DFT results

Calculations on an O atom (neighbours Ga at 1.82 Å (which has 4 O), Zn at 1.92 Å (4 O), Zn at 1.99 Å (4 O); 2.47 Å from the defect) at interstitial H (charge -1; as H on metal; nearest metals Zn at 1.7 Å, In at 2.0 Å, Ga at 2.4 Å, Zn at 3.0 Å and Ga at 3.1 Å) in InGaZnO4 (amorphous, quench rate = 3 K/ps) with r²SCAN (remark: such values missed their lab check; a learned potential made the glass; usually not the lowest form at this charge) yield a quadrupole coupling C_Q of ¹⁷O of 4.72 MHz and a field-gradient asymmetry η of 0.37.